Calculated properties

Meep, on r2SCAN gives cubic Nd6TbSe8 in Fm-3m, No. 225 a wire-grid extinction ratio at 365 nm of 7.9 dB and a wire-grid transmittance at 365 nm of 80 %.

r²SCAN gives orthorhombic VMo2Re in Immm, No. 71 a ratio of the second-greatest to the greatest of the three principal plasma energies of 0.98, a share of sunlight that a flat surface absorbs of 36 %, a transmittance of daylight through a film 200 nm thick of 0.00 %, a plasmonic quality −ε1/ε2 at 555 nm of 0.00, a reflectance at 555 nm of 55 % and a contrast of the reflectance between polarisations at 555 nm of 2 points.

r²SCAN predicts that CsCu3TiSe4 in P21/m has a volume of 25.0 Å³/atom.

r2SCAN+rVV10 gives tetragonal CeMg(PO4)2 in I-4m2, No. 119 a density of 4.28 g/cm³, an energy above competing phases of -5 meV/atom and a cohesive energy of 5.96 eV/atom.

r2SCAN+U predicts that cubic In3VO6 in Ia-3, No. 206 has a density of 6.56 g/cm³ and an energy above competing phases of 33 meV/atom.

r²SCAN predicts that tetragonal BaLaCuO2(BO3) in P4bm, No. 100 has a density of 6.12 g/cm³, an energy above competing phases of -16 meV/atom and a cohesive energy of 6.07 eV/atom.

r2SCAN+DMFT at 600 K with a fixed double counting predicts that Mn3Ga2Al2 in C2/m has a daylight transmittance of a metal's 10 nm film by DMFT of 23 %, a paramagnet's gap in DMFT's optics of 0.0 eV, a weight of the conductivity under 0.5 eV by DMFT, as a share of the bands' of 60 %, an absorption coefficient at 5000 nm by DMFT of 21.8 per μm, a reflectance at 5000 nm by DMFT of 79 % and a solar absorptance of a flat surface by DMFT of 44.6 %.

r2SCANh gives triclinic LuMoO4 in P-1, No. 2 an electronic permittivity of 5.01, a lowest optical vibration at Γ of 112 cm⁻¹ and a highest vibration at Γ, with the longitudinal shift of 872 cm⁻¹.